Computed values

The band of the O-H stretch of weakly hydrogen-bonded OH bonded to two Zn (one mode per cell) at the reacting site after the step O-H* + TiCl4 → O-TiCl3* + HCl on amorphous InGaZnO4 with 6.9 OH/nm² (1.2 nm² cell) was studied in GGA-PBEsol (remark: one small patch, and a learned potential made the glass; the product may have lower forms), where its mean length of the stretching bonds equals 0.976 Å. Within GGA-PBEsol, antisite disorder in ScAl (Pm-3m) (long-range order parameter 0.00, where 1 is ordered and 0 random, begun with parallel moments) (remark: the lattice partly rebuilt itself on relaxing; a cell changed shape, which a film might not allow; relaxed without spin) is found to have a shortest distance from Al to the nearest Al of 2.51 Å, a shortest distance from Al to the nearest Sc of 2.62 Å and a shortest distance from Sc to the nearest Sc of 2.79 Å. An O atom (bonded to 4 In; 2.73 Å from the defect) at an O vacancy with one H 2.5 Å away (charge -1; as H on metal; the missing O was bonded to 3 In; the metals nearest to the vacant site are In at 1.7 Å, In at 2.0 Å, In at 2.5 Å, In at 3.3 Å and In at 4.0 Å) in amorphous In2O3 was studied in r²SCAN (remark: such values missed their lab check; a learned potential made the glass; it may ionize in a larger cell; metals trap two of the electrons, and in HSE06 such forms are almost never as stable as charge +1), where its quadrupole coupling C_Q of ¹⁷O equals -2.17 MHz and its field-gradient asymmetry η equals 0.85. Within RPBE//rev-vdW-DF2, the decomposition of SiH4* into SiH3* and H* over Si-terminated C54 TiSi2(111) with CH3 preadsorbed at 10.3 × 10¹⁴ cm⁻² (1.36 nm² cell) (remark: the layer has a lower arrangement that the search missed; the surface itself rearranges; may include a further rebuilding of the surface) is found to have an energy of the transition state relative to the gas-phase reactant of 1.40 eV. Within HSE06 on r2SCAN geometries, an O atom (bonded to 1 Ga and 3 Zn; 3.50 Å from the defect) at interstitial H (charge +1; as a hydroxyl; nearest metals Zn at 2.5 Å, Ga at 2.7 Å, In at 2.8 Å, Zn at 3.0 Å and Zn at 3.1 Å) in a-In–Ga–Zn–O with cation ratio In:Ga:Zn = 1:3:6 (remark: such values missed their lab check; a learned potential made the glass) is found to have a quadrupole coupling C_Q of ¹⁷O of -2.08 MHz. A Zn atom (bonded to 3 O; to 4 O without the defect; 2.09 Å from the defect) at an O vacancy (charge +2; the missing O was bonded to 4 Zn; nearest metals Zn at 2.0 Å, Zn at 2.1 Å, Zn at 2.3 Å, Zn at 2.5 Å and Zn at 3.5 Å) in amorphous In-Zn-O with In:Zn = 1:2 was studied in r²SCAN (remark: not checked against measurements; a learned potential made the glass; includes a lasting rearrangement of the glass; without the cell's charged background, about 0.2 eV higher per unit of positive charge; with the core hole its sign may differ), where its initial-state Zn 1s binding-energy shift (relative to its element's mean in the defect-free film) equals 1.18 eV and its initial-state Zn 1s binding-energy shift (relative to the same atom without the defect) equals 1.06 eV. Within r2SCAN+rVV10 with HSE06 band edges, tantalum in an interstitial position in cristobalite-like GeSe2 (I-42d, no. 122) (remark: a lower state may be missing; spin-orbit coupling matters here, and is left out; less sure for a partly filled d or f shell) is found to have a transition level above valence band (0/-2) of 1.70 eV and a transition level below conduction band (0/-2) of 0.68 eV. Within r2SCAN on HSE06 geometries, Y on Hf's site next to interstitial H in HfSiO4 (I41/amd) (charge -1, spin 1/2, about C1 symmetry, nucleus: O with 1 Si at 1.65 Å and 2 Hf at 2.13 to 2.20 Å, 2.11 Å from the atom with the most spin) (remark: this charge is never the stable one; the sign means little, as η is near 1) is found to have a quadrupole coupling eQVzz/h of ¹⁷O of 2.54 MHz. Within r²SCAN, rhodium interstitial in amorphous Y2Si2O7 (Fermi level at mid-gap) (remark: not checked against measurements; a learned potential made the glass) is found to have a most stable charge state of 1 e. AsH3 on the unpassivated, Ti-terminated (111) surface of TiN (coverage 1.08 per nm², intact) was studied in r2SCAN+rVV10 (remark: the slab's magnetism is unchecked; the slab's magnetism is probably much exaggerated; at best metastable, as a reacted form is lower in r2SCAN+rVV10), where its deformation energy of the surface equals 0.00 eV, its deformation energy of the adsorbate equals 0.02 eV, its interaction energy of the deformed adsorbate and surface equals -1.04 eV, its nonlocal dispersion term of the adsorption energy equals -0.21 eV, its zero-point energy change on adsorption equals 0.04 eV and its highest harmonic wavenumber of the adsorbate equals 2144 cm-1. An O atom (bonded to 3 In and 1 Ga; 3.44 Å from the defect) at an O vacancy with one H 2.6 Å away (charge -1; as H on metal; the missing O was bonded to 1 In, 1 Ga and 2 Zn; the metals nearest to the vacant site are Ga at 1.6 Å, In at 1.7 Å, Zn at 2.2 Å, Zn at 2.3 Å and Zn at 3.6 Å) in a-In–Ga–Zn–O with cation ratio In:Ga:Zn = 2:1:1 was studied in HSE06 on r2SCAN geometries (remark: such values missed their lab check; a learned potential made the glass; metals trap two of the electrons, and in HSE06 such forms are almost never as stable as charge +1), where its quadrupole coupling C_Q of ¹⁷O equals -2.95 MHz. The complex formed by substitutional germanium on the silicon site and substitutional zirconium on the silicon site in quartz (SiO2) (P3221, no. 154) (net spin 0 μB at charge 0 and 1 μB at charge -1) was studied in HSE (remark: the same atoms are lower as another defect; the pair isn't bound at some charges; one vibration describes it poorly; from an extrapolated curve; such barriers missed their lab check, and real ones can be far lower), where its classical capture barrier from the configuration-coordinate curves (electron capture at charge 0) equals 0.45 eV, its Marcus capture barrier (electron capture at charge 0) equals 0.35 eV and its Marcus capture barrier (hole capture at charge -1) equals 1.19 eV. The etch step *GaCl + HF(g) → *GaCl-F + H (on 1 N) (HF splitting its H-F bond) on (0001) surface of GaN with an Cl : top-Ga ratio of 3 : 4 (at a site where one Ga atom starts bonded to N at 1.94, N at 1.95, N at 1.97, Cl at 2.17 Å, 1.05 nm² cell) was studied in rev-vdW-DF2//r2SCAN+rVV10 (remark: not checked against measurements; the polar slab has an unscreened field), where its adsorption energy before reaction (negative if bound) equals -0.28 eV and its reaction energy (from the separated reactants to the product) equals 0.68 eV. The reaction Zr* + F* + H2O(g) → Zr(OH)* + HF(g) at a top Zr atom (originally bonded to 6 F) on β-ZrF4(100) (1.54 nm² cell) was studied in RPBE//r2SCAN+rVV10 (remark: not checked against measurements), where its reaction energy of the ligand's uptake equals 0.34 eV. Within HSE, the complex formed by substitutional fluorine on the oxygen site and substitutional fluorine on the oxygen site in zircon-type ZrSiO4 (charge +1, spin 1/2, about C2 symmetry, nucleus: F with 1 Si at 1.66 Å and 2 Zr at 2.32 to 2.51 Å, part of the defect, 2.32 Å from the atom with the most spin, mean of 2 alike) (remark: this charge is never the stable one; in a test radical the isotropic part was over 25% off the all-electron value) is found to have an isotropic ¹⁹F hyperfine coupling a of 14.4 MHz and an axial ¹⁹F hyperfine coupling b (A∥ = a + 2b) of 13.8 MHz. A Hf atom (bonded to 6 O at 1.98 to 2.34 Å; 2.4 Å from the defect's centre; 2.5 Å into the amorphous HfO2 from the interface) at an O vacancy (charge +2; 1.5 Å into the amorphous HfO2 from the interface) in a stack of amorphous HfO2 on monolayer WSe2 was studied in HSE06 ΔSCF on HSE06+D3(BJ) geometries (remark: atoms' shifts narrowly missed their lab check; one small model of the interface; includes a wider rearrangement of the stack; the frozen core made Hf's shifts 21% too large in test molecules), where its core-level Hf 4f binding-energy shift (relative to the same atom without the defect) equals 0.58 eV.